reduced-density amorphous InGaZnO4 (ρ = 4.75 g cm⁻³), Ga atom (neighbours O at 1.86, 1.86 and 1.86 Å; H at 1.54 Å; nearest metal Zn at 3.16 Å; 1.54 Å from the defect) at an O vacancy holding two H (charge 0; as two H on metals; the missing O was bonded to 2 In, 1 Ga and 1 Zn; nearest metals Zn at 2.0 Å, Ga at 2.4 Å, In at 2.5 Å, In at 2.5 Å and Ga at 3.3 Å) by HSE06 on r2SCAN geometries (remark: such values missed their lab check; a learned potential made the glass) → quadrupole interaction constant C_Q of the ⁷¹Ga nucleus -20.2 MHz, quadrupolar asymmetry parameter ηQ 0.61
Ga2O3 in the amorphous state, Ga atom (bonded to 5 O at 1.90 to 1.97 Å), no defects, quench #1 by LAK on r2SCAN geometries (remark: such values missed their lab check; a learned potential made the glass) → quadrupole interaction constant C_Q of the ⁷¹Ga nucleus -11.9 MHz
amorphous In-Ga-Zn-O (In:Ga:Zn = 1:2:1), Ga atom (bonded to 4 O at 1.79 to 1.90 Å) (the higher in coupling of 2 such), no defects, quench #1 by r²SCAN (remark: such values missed their lab check; a learned potential made the glass; the sign means little, as η is near 1) → quadrupole interaction constant C_Q of the ⁷¹Ga nucleus 30.8 MHz, quadrupolar asymmetry parameter ηQ 0.90
amorphous In-Ga-Zn oxide (In:Ga:Zn = 2:1:1), Ga atom (bonded to 4 O at 1.82 to 1.90 Å), defect-free, quenched sample 4 by r²SCAN (remark: such values missed their lab check; a learned potential made the glass) → quadrupole interaction constant C_Q of the ⁷¹Ga nucleus 21.0 MHz, quadrupolar asymmetry parameter ηQ 0.63
amorphous In-Ga-Zn-O (In:Ga:Zn = 1:4:1), Ga atom (bonded to 5 O; 2.56 Å from the defect) at interstitial H (charge -1; as a hydroxyl; nearest metals Ga at 2.6 Å, In at 2.7 Å, In at 2.8 Å, In at 2.9 Å and Zn at 2.9 Å) by HSE06 on r2SCAN geometries (remark: such values missed their lab check; a learned potential made the glass; metals trap two of the electrons, and in HSE06 such forms are almost never as stable as charge +1; includes a lasting rearrangement of the glass) → quadrupole interaction constant C_Q of the ⁷¹Ga nucleus -8.6 MHz
amorphous In-Ga-Zn oxide (In:Ga:Zn = 1:3:6), Ga atom (bonded to 4 O; 2.83 Å from the defect) at an O vacancy (charge +2; the missing O was bonded to 1 Ga and 3 Zn; nearest metals Zn at 2.0 Å, Zn at 2.5 Å, Zn at 2.7 Å, Ga at 2.8 Å and Ga at 3.1 Å) by LAK on r2SCAN geometries (remark: such values missed their lab check; a learned potential made the glass; includes a lasting rearrangement of the glass) → quadrupole interaction constant C_Q of the ⁷¹Ga nucleus 22.1 MHz
amorphous Ga-Zn mixed oxide with a molar Ga-to-Zn ratio of 2:1, Ga atom (bonded to 4 O at 1.83 to 1.92 Å), no defects, quench #2 by r²SCAN (remark: such values missed their lab check; a learned potential made the glass) → quadrupole interaction constant C_Q of the ⁷¹Ga nucleus 33.9 MHz, quadrupolar asymmetry parameter ηQ 0.50
amorphous In-Ga-Zn oxide (In:Ga:Zn = 1:1:2), Ga atom (bonded to 4 O; 3.46 Å from the defect) at interstitial H (charge -1; as a hydroxyl; nearest metals In at 2.5 Å, In at 2.6 Å, Zn at 2.6 Å, Zn at 2.8 Å and In at 2.9 Å) by r²SCAN (remark: such values missed their lab check; a learned potential made the glass; metals trap two of the electrons, and in HSE06 such forms are almost never as stable as charge +1) → quadrupole interaction constant C_Q of the ⁷¹Ga nucleus 13.1 MHz, quadrupolar asymmetry parameter ηQ 0.70
amorphous In-Ga mixed oxide with a molar In-to-Ga ratio of 1:2, Ga atom (bonded to 4 O; to 5 O without the defect; 3.53 Å from the defect) at an O vacancy (charge 0; the missing O was bonded to 1 In and 2 Ga; nearest metals Ga at 1.6 Å, Ga at 1.8 Å, In at 2.2 Å, Ga at 3.2 Å and Ga at 3.5 Å) by LAK on r2SCAN geometries (remark: such values missed their lab check; a learned potential made the glass) → quadrupole interaction constant C_Q of the ⁷¹Ga nucleus -27.3 MHz
amorphous Ga-Zn oxide (Ga:Zn = 1:1), Ga atom (bonded to 4 O; 3.64 Å from the defect) at an O vacancy holding one H (charge -1; as H on metal; the missing O was bonded to 2 Ga and 2 Zn; nearest metals Ga at 1.3 Å, Zn at 1.8 Å, Zn at 2.1 Å, Zn at 3.2 Å and Zn at 3.4 Å) by r²SCAN (remark: such values missed their lab check; a learned potential made the glass; metals trap two of the electrons, and in HSE06 such forms are almost never as stable as charge +1) → quadrupole interaction constant C_Q of the ⁷¹Ga nucleus -16.9 MHz, quadrupolar asymmetry parameter ηQ 0.86
amorphous In-Ga-Zn-O (In:Ga:Zn = 3:1:2), Ga atom (bonded to 4 O at 1.85 to 1.90 Å), no defects, quench #1 by HSE06 on r2SCAN geometries (remark: such values missed their lab check; a learned potential made the glass) → quadrupole interaction constant C_Q of the ⁷¹Ga nucleus -17.0 MHz